Simulation summary

Crystal, Symmetry, Theory, Cell volume per atom [Å³ per atom]
B5P3AsSb, R3m, r²SCAN, 13.3